Within r2SCAN, a (114) slab of tetragonal CaPd2Cu (space group I4/mmm, tetragonal) is found to have a work function φ of 3.25 eV.